| Compound | Space group | Functional | Modulus of rigidity (Hill average) [GPa] | Hill-averaged Young's modulus [GPa] | Highest Gamma-point phonon wavenumber of the calculated cell [cm^-1] | Poisson's ratio (Hill) | Longitudinal sound velocity v$_{l}$ (polycrystalline) [km s⁻¹] | Isotropic aggregate V$_{S}$ [km s⁻¹] |
|---|---|---|---|---|---|---|---|---|
| Cd5STeSe3 | Cm | PET-MAD-S 1.6 (machine-learned potential) | 28.39 | 73.18 | 215.7 | 0.289 | 3.758 | 2.047 |